a-In-Zn-O (cation ratio In:Zn = 1:1), H atom (neighbours Zn at 1.69 Å (which has 3 O), In at 1.98 Å (5 O); nearest O at 2.82 and 2.91 Å) at an O vacancy holding one H (charge +1; as H on metal; the missing O was bonded to 3 In and 1 Zn; nearest metals Zn at 1.9 Å, In at 2.2 Å, In at 2.6 Å, In at 2.7 Å and Zn at 2.7 Å) by LAK on r2SCAN geometries (remark: such values missed their lab check, which had only other elements; a learned potential made the glass) => ²H C_Q 0.045 MHz, ηQ 0.60
inward H diffusion at Nb(110), 1.6 H atoms/nm², from its most stable site on the surface to that up to 2.15 Å deep by r2SCAN+rVV10 on rescaled rev-vdW-DF2 geometries => overall activation barrier Ea (not ZPE-corrected) 0.91 eV
isolated neutral Br–Tc diatomic system, lowest electronic state found, classical scattering by the repulsive part of the potential, Br striking Tc at rest, by laboratory energy by scalar-relativistic r2SCAN (remark: not checked against measurements) => nuclear stopping power per unit atomic number density at 182 eV 416 eV Å², nuclear stopping power per unit atomic number density at 545 eV 796 eV Å², nuclear stopping power per unit atomic number density at 1816 eV 1430 eV Å², nuclear stopping power per unit atomic number density at 5448 eV 2250 eV Å²
the reaction RuH* + H* → Ru* + H2* on Al-terminated RuAl(100) by harmonic transition-state theory on optB88-vdW//rev-vdW-DF2 (remark: the same calculation in rev-vdW-DF2 missed its lab check on barriers; the saddle is only one stage's, and another may be higher; DFT didn't follow the whole path) => log10 of the forward rate constant in site⁻¹ s⁻¹ at 200 °C and unit coverages 9.2, log10 of the forward rate constant in site⁻¹ s⁻¹ at 300 °C and unit coverages 10.5, log10 of the forward rate constant in site⁻¹ s⁻¹ at 400 °C and unit coverages 11.4
isolated neutral Be–Ba diatomic system, lowest electronic state found by scalar-relativistic r2SCAN => ΔE from the lowest to the next-lowest electronic configuration found at R = 1.2 Å 0.05 eV, ΔE from the lowest to the next-lowest electronic configuration found at R = 1.3 Å 0.02 eV, ΔE from the lowest to the next-lowest electronic configuration found at R = 1.4 Å 0.01 eV, ΔE from the lowest to the next-lowest electronic configuration found at R = 1.5 Å 0.05 eV, ΔE from the lowest to the next-lowest electronic configuration found at R = 1.6 Å 0.13 eV, ΔE from the lowest to the next-lowest electronic configuration found at R = 1.8 Å 0.40 eV
aqueous species Ca(NH2OH)(H2O)7²⁺, square antiprismatic, singlet, ligand bound by 1 O on N, protonated at amine N; ligand, in any protonation state: hydroxylamine by ωB97M-V/SMD//B3LYP-D4 with no outer waters => Wiberg bond order from Ca to the ligand's O on N 0.06, lowest Ca–OH2 Wiberg bond index 0.04, largest Ca–O(water) Wiberg bond index 0.06
the gas-phase dissociation CoOF⁻ → CoF⁻ + O by ωB97M-V//ωB97X-D3(BJ) (remark: not checked against measurements; unsure, as CCSD(T) disagrees) => energy of dissociation at 0 K 5.48 eV
rutile TiO2 with 1 Hf for Ti in 8 formula units, (101) film clamped to the lattice of SnO2, space group P1, the ideal rutile cell's axes by r2SCAN+rVV10 (remark: not checked against measurements; for one orientation of the dopants; the cell is polar, so this may be a frozen ferroelectric's response; undoped rutile TiO2 comes out much too soft; includes local shifts around the defects) => ionic polarization calculated from formal charges 6.8 μC/cm²
pristine surface of amorphous InGaZnO4, N atom (in C2H6N; bonded to 2 C, and to Ga of the surface) of reacted Ti(NMe2)4 (split into C6H18N3Ti (on O and Zn) and C2H6N (on Ga)), coverage 0.86 per nm² by r2SCAN+rVV10 (remark: one small patch, and a learned potential made the glass; other products may be lower) => interatomic distance between bonded N and C atoms 1.45 Å, N–Ga bond length to the surface 1.84 Å, height above the topmost non-hydrogen atom of the adsorbate-free surface -0.2 Å
formation of Ta(CH3)(NH2)Cl2* and CH4* from Ta(CH3)2(NH2)Cl2* and H* on the nitrogen-terminated (10-11) facet of ε-TaN by harmonic transition-state theory on r2SCAN+rVV10//rev-vdW-DF2 (remark: the same calculation in rev-vdW-DF2 missed its lab check on barriers) => log10 of the forward rate constant in site⁻¹ s⁻¹ at 200 °C and unit coverages -2.5, log10 of the forward rate constant in site⁻¹ s⁻¹ at 300 °C and unit coverages 0.3, log10 of the forward rate constant in site⁻¹ s⁻¹ at 400 °C and unit coverages 2.2, log₁₀(k_−1/s⁻¹), reverse step, per site with θ = 1 for each reacting adsorbate, T = 300 °C -2.3
2H-WSe2 (P63/mmc), interstitial Pd by r2SCAN+rVV10 => shortest Pd–Se bond length, q = 0 2.33 Å
Zr2Al (No. 140) by GGA-PBEsol (remark: not checked against measurements) => a-axis Drude plasma energy squared 10.9 eV², c-axis Drude plasma energy squared 19.0 eV²
diamond (C), substitutional O impurity, charge -2, no free-carrier scattering, 1e20 defects/cm³ by PBEsol (partly with r2SCAN force constants) + T-matrix and Boltzmann transport (remark: the same calculation in r2SCAN missed its lab check on dopants that give free carriers; from a small supercell, whose images affect the defect strongly) => mean inverse phonon lifetime at 4 THz from defect-induced force-constant changes alone 0.51 ns⁻¹, mean inverse phonon lifetime at 6 THz from defect-induced force-constant changes alone 3.2 ns⁻¹, mean inverse phonon lifetime at 8 THz from defect-induced force-constant changes alone 45 ns⁻¹, mean inverse phonon lifetime at 12 THz from defect-induced force-constant changes alone 140 ns⁻¹, mean inverse phonon lifetime at 16 THz from defect-induced force-constant changes alone 140 ns⁻¹, mean inverse phonon lifetime at 24 THz from defect-induced force-constant changes alone 110 ns⁻¹
the gas-phase dissociation ZrCl4(PH3)⁻ → ZrCl4⁻ + PH3 by ωB97M-V//ωB97X-D3(BJ) (remark: not checked against measurements) => energy of dissociation at 0 K 0.30 eV
zinc-blende CdS (F-43m), interstitial Al by HSE06 + a hydrogenic model with r2SCAN's band mass (remark: a lower state may be missing; this method missed its lab check) => transition level ε(2+/3+) measured from the VBM 1.86 eV, transition level ε(2+/3+) measured down from the CBM 0.25 eV, transition level ε(1+/2+) measured from the VBM 2.00 eV, transition level ε(1+/2+) measured down from the CBM 0.11 eV
the gas-phase dissociative electron attachment e⁻ + WHCl2 → WHCl⁻ + Cl by r2SCAN-D4//ωB97X-D3(BJ) (remark: not checked against measurements) => reaction threshold energy from thermochemistry at 0 K 3.16 eV